Calculated properties

According to DFT (PBEsol), Sc2Pd4ZnIn (space group #166) has a calculated band-gap energy of 0.0 eV.
At the hybrid DFT (HSE06) level, Zn6TeSe5 (space group #5) shows a calculated band-gap energy of 1.4 eV.
At the HISS level, Tb2Fe2CSi2 (space group #12) shows a calculated band-gap energy of 0.0 eV.
According to DFT (r2SCAN), Ti6CoCu5 (space group #35) has a calculated band-gap energy of 0.0 eV.
According to hybrid DFT (HSE06), the (11-20) surface of Ca2LaN2 (space group #166) (slab thickness = 5.5 Å) has a calculated band-gap energy of 0.0 eV.
According to hybrid DFT (HSE06), the (110) surface of SnGe2Te6 (space group C2/c) (8.7 Å film) has a calculated band-gap energy of 0.0 eV.
At the r2SCAN+D3(BJ)+SOC level, the (100) surface of BaCaSb (space group #129) (slab thickness = 4.9 Å) shows a calculated band-gap energy of 0.0 eV.
At the mTASK level, ordered Rb4PtAs1.5P0.5 (space group #8) shows a calculated band-gap energy of 0.0 eV.
According to WC, Y2C3N6 (space group #12) has a calculated band-gap energy of 2.4 eV.
According to HISS, BaGeP2 (space group #122) has a calculated band-gap energy of 1.4 eV.
At the r2SCAN+rVV10 level, the (11-20) surface of Cd2HgO3 (space group #166) (slab thickness = 3.4 Å) shows a calculated band-gap energy of 1.6 eV.
At the hybrid DFT (HSE06) level, K2CoF6 (space group #225) (remark: doubtful: the run may have ended in a false, metastable or unconverged electronic or spin state) shows a calculated band-gap energy of 1.9 eV.
At the BEEF-vdW level, Ca2Cu (space group Pnma) shows a calculated band-gap energy of 0.0 eV.
According to TASK, the (100) surface of SrSeO4 (space group Cmcm) (11.2 Å film) has a calculated band-gap energy of 6.0 eV.
According to hybrid DFT (HSE06), Rb2MgCl2I2 (space group #139) has a calculated band-gap energy of 4.6 eV.
According to DFT (PBEsol), ZnAl4As4Se (space group #160) has a calculated band-gap energy of 1.4 eV.
At the hybrid DFT (HSE06) level, a nanosheet of SnMoSe3Te (space group #6) (number of layers: 1) shows a calculated band-gap energy of 0.0 eV.
At the DFT (PBEsol) level, Ag2CuPS4 (space group #82) shows a calculated band-gap energy of 1.0 eV.
According to hybrid DFT (HSE06), Ti3AlN (space group #63) has a calculated band-gap energy of 0.0 eV.
According to TM, the (100) surface of Mg8In3 (space group #12) (slab thickness = 14.4 Å) has a calculated band-gap energy of 0.0 eV.
According to hybrid DFT (HSE06), the (100) surface of HfCoGe (space group Pnma) (6.4 Å film) has a calculated band-gap energy of 0.0 eV.
At the hybrid DFT (HSE06) level, the (100) surface of KNaGdTaO5 (space group #129) (slab thickness = 11.3 Å) shows a calculated band-gap energy of 4.0 eV.
At the hybrid DFT (HSE06) level, the (110) surface of Sc4PS4 (space group #87) (slab thickness = 17.3 Å) shows a calculated band-gap energy of 0.0 eV.
According to HSE12, HfSnTaSe6 (space group R3) has a calculated band-gap energy of 0.0 eV.